Computed values

transition-state theory on RPBE with r2SCAN+rVV10's prefactor predicts that Co/Cu(110) (single adatom, 3% biaxial tensile strain) (remark: not checked against measurements; the adatom is metastable, as it's lower once it enters or rearranges the surface; the prefactor is assumed, and may be tenfold off) has a site-exchange rate per path with a top-layer atom, 25 °C of 1.5e+07 s⁻¹, a site-exchange rate per path with a top-layer atom, 100 °C of 1.7e+08 s⁻¹, a site-exchange rate per path with a top-layer atom, 250 °C of 2.6e+09 s⁻¹ and a site-exchange rate per path with a top-layer atom, 400 °C of 1.2e+10 s⁻¹.

transition-state theory on PBEsol with r2SCAN+rVV10's prefactor gives a single Mo adatom on Al(111) with Pd in a quarter of its top layer (remark: not checked against measurements; the adatom is partly embedded, or the surface buckles under it; functionals disagree on its spin; the added element's arrangement is assumed; the prefactor is assumed, and may be tenfold off; only a scale, as the barrier is under 3 kT) a site-exchange rate per path with a top-layer atom, 25 °C of 1.9e+12 s⁻¹, a site-exchange rate per path with a top-layer atom, 100 °C of 2.3e+12 s⁻¹, a site-exchange rate per path with a top-layer atom, 250 °C of 2.9e+12 s⁻¹ and a site-exchange rate per path with a top-layer atom, 400 °C of 3.3e+12 s⁻¹.